An ordered monolayer of the carboxylic acid C5H10O2 (R-COOH → RCOO* + H*, R = butyl, H* on a surface anion) on bare (110) surface of RuO2 (2-molecule cell, 5.1 molecules/nm²) was studied in optB88-vdW on rev-vdW-DF2 geometries (remark: not checked against measurements; r2SCAN+rVV10's magnetism here may be an artefact; not every molecule is bonded to the surface; protons moved, so the layer isn't quite the equation's product; without spin, though the layer may be magnetic), where its reaction energy per molecule (from the uncoated surface and the gas, negative if favourable) equals -2.29 eV.
An ordered monolayer of the phosphonic acid C11H26NO3P (R-PO(OH)2 → RPO3H* + ½ H2, R = 11-aminoundecyl) on clean Ni(111) (1-molecule cell, 3.21 molecules/nm²) was studied in optB88-vdW on rev-vdW-DF2 geometries (remark: not checked against measurements), where its reaction energy per molecule (from the uncoated surface and the gas, negative if favourable) equals -2.92 eV.
Within rev-vdW-DF2, an ordered monolayer of the amine C8H19N (R-NH2 → RNH2*, R = octyl) on β-Mo2N, clean (001) surface (1-molecule cell, 5.54 molecules/nm²) (remark: not checked against measurements; r2SCAN+rVV10's magnetism here may be an artefact; the uncoated surface has a lower, rebuilt form) is found to have a reaction energy per molecule (from the uncoated surface and the gas, negative if favourable) of -1.63 eV and a reaction energy per area (from the uncoated surface and the gas, negative if favourable) of -9.0 eV/nm².
An ordered monolayer of the phosphonic acid C12H24F3O3P (R-PO(OH)2 → RPO3H* + H*, R = 12,12,12-trifluorododecyl, H* on a surface anion) on bare rutile SnO2(110) (2.33 molecules per nm², 1 per cell) was studied in BEEF-vdW on rev-vdW-DF2 geometries (remark: not checked against measurements; sensitive to the slab's thickness; protons moved, so the layer isn't quite the equation's product), where its reaction energy per molecule (from the uncoated surface and the gas, negative if favourable) equals -3.94 eV.
An ordered monolayer of the thiol C8H18S (R-SH → RS* + H*, R = octyl, H* on a surface anion) on β-Ga2O3, clean (010) surface (1-molecule cell, 1.46 molecules/nm²) was studied in r2SCAN+rVV10 on rev-vdW-DF2 geometries (remark: not checked against measurements; the uncoated surface has a lower, rebuilt form), where its reaction energy per molecule (from the uncoated surface and the gas, negative if favourable) equals -3.73 eV.
Within optB88-vdW on rev-vdW-DF2 geometries, an ordered monolayer of the amine C6H7N (R-NH2 → RNH2*, R = phenyl) on bare monoclinic ZrO2(001) substrate (2-molecule cell, 2.48 molecules/nm²) (remark: not checked against measurements; the surface may rebuild to a lower form; includes a rearrangement of the surface) is found to have a reaction energy per molecule (from the uncoated surface and the gas, negative if favourable) of -1.79 eV.
Within r2SCAN+rVV10 on rev-vdW-DF2 geometries, an ordered monolayer of the thiol C11H25NS (R-SH → RS* + ½ H2, R = 11-aminoundecyl) on clean Rh(111) (1-molecule cell, 5.36 molecules/nm²) (remark: not checked against measurements) is found to have a reaction energy per molecule (from the uncoated surface and the gas, negative if favourable) of -2.93 eV and a work function of the uncoated surface of 5.25 eV.
Within rev-vdW-DF2, an ordered monolayer of the amine C4H11N (R-NH2 → RNH2*, R = butyl) on bare hexagonal La2O3(0001) (3.74 molecules per nm², 2 per cell) (remark: not checked against measurements) is found to have a reaction energy per molecule (from the uncoated surface and the gas, negative if favourable) of -0.98 eV and a reaction energy per area (from the uncoated surface and the gas, negative if favourable) of -3.7 eV/nm².
An ordered monolayer of the thiol C11H25NS (R-SH → RS* + ½ H2, R = 11-aminoundecyl) on clean Ag(111) (1-molecule cell, 4.63 molecules/nm²) was studied in r2SCAN+rVV10 on rev-vdW-DF2 geometries (remark: not checked against measurements; without the metal adatoms that real thiolates bind), where its reaction energy per molecule (from the uncoated surface and the gas, negative if favourable) equals -1.84 eV.
An ordered monolayer of the alkene C14H28 (C-H* + R-CH=CH2 → C-CH2CH2R*, R = dodecyl) on H-terminated diamond(111), with one H on each top C atom (1-molecule cell, 4.56 molecules/nm²) was studied in optB88-vdW on rev-vdW-DF2 geometries (remark: not checked against measurements), where its reaction energy per molecule (from the uncoated surface and the gas, negative if favourable) equals -1.74 eV.
Within optB88-vdW on rev-vdW-DF2 geometries, an ordered monolayer of the amine C4H11N (R-NH2 → RNH2*, R = butyl) on bare tetragonal SrTiO3(001), TiO2-ended (1-molecule cell, 3.3 molecules/nm²) (remark: not checked against measurements) is found to have a reaction energy per molecule (from the uncoated surface and the gas, negative if favourable) of -1.65 eV.
Within BEEF-vdW on rev-vdW-DF2 geometries, an ordered monolayer of the phosphonic acid C8H19O3P (R-PO(OH)2 → RPO3H* + ½ H2, R = octyl) on clean Nb(110) (2-molecule cell, 5.21 molecules/nm²) (remark: not checked against measurements) is found to have a reaction energy per molecule (from the uncoated surface and the gas, negative if favourable) of -2.88 eV and a work function of the uncoated surface of 4.68 eV.